Simulation summary

Al3B5N8 [Cm, no. 8], uniaxial strain ∥ [100]: -1%
functional: DFT-PBEsol
mh* (harmonic average over directions): 0.722 m_0
E_strain: 1.231 meV atom⁻¹
tension-positive uniaxial stress: -5.164 GPa

ordered Hg0.5Zn0.5S [P63mc, no. 186], under 3 GPa pressure
functional: DFT-PBE
mh* (harmonic average over directions): 0.193 m_0

ScInGaN3 (scandium indium gallium nitride) [Cm, no. 8]
functional: DFT (LDA)
remark: doubtful
mh* (harmonic average over directions): 0.506 m_0

Zr3Se2S4 [P-1, no. 2]
functional: TASK
mh* (harmonic average over directions): 0.836 m_0

Li2Sr6SbAsO12 [R-3], +0.8% biaxial strain in the (11-20) plane
functional: r²SCAN+SOC
remark: doubtful
mh* (harmonic average over directions): 2.181 m_0

KLaTi2O6 (potassium lanthanum titanium oxide) [P4/mmm, no. 123], ε_biax = +3% in the (100) plane, all other strains zero
functional: DFT-PBE
remark: doubtful
mh* (harmonic average over directions): 1.161 m_0

Cu2SnWO6 [R-3]
functional: DFT-PBEsol
remark: doubtful
mh* (harmonic average over directions): 4.984 m_0

Zr2HfO6 (zirconium hafnium oxide) [P-3m1, no. 164], under 5 GPa pressure
functional: DFT-PBE
mh* (harmonic average over directions): 0.716 m_0

ordered W0.5Mo0.5Te2 [P-6m2, no. 187]
functional: LDA+SOC
mh* (harmonic average over directions): 0.400 m_0

YLuGaN3 (yttrium lutetium gallium nitride) [P3m1, no. 156]
functional: DFT (LDA)
mh* (harmonic average over directions): 0.590 m_0

SnSiO3 [P2/c, no. 13]
functional: r²SCAN+rVV10
mh* (harmonic average over directions): 1.127 m_0

YScGaN3 (yttrium scandium gallium nitride) [Imm2, no. 44]
functional: DFT (LDA)
remark: doubtful
mh* (harmonic average over directions): 0.454 m_0